Simulation summary

Sc2HfAl3 [Imma] | r²SCAN | Sc 3d electron count per atom (filled states) 1.9 | DOS-weighted average of E − EF over occupied Sc 3d states -1.65 eV | Hf 5d electron count per atom (filled states) 3.2 | DOS-weighted average of E − EF over occupied Hf 5d states -1.97 eV | Al 3p electron count per atom (filled states) 2.4 | DOS-weighted average of E − EF over occupied Al 3p states -2.71 eV
CsCu2Cl3 [Cmcm, no. 63] | r²SCAN+rVV10 | average net Bader charge per Cs atom 0.87 e | average net Bader charge per Cu atom 0.59 e | average net Bader charge per Cl atom -0.68 e
Y9In3C2 [P-3m1, no. 164] | r²SCAN | mean atomic volume 25.4 Å³ per atom
Bi2NiTiO6 [R3, no. 146] | r²SCAN+U | net magnetization 0.00 μB per atom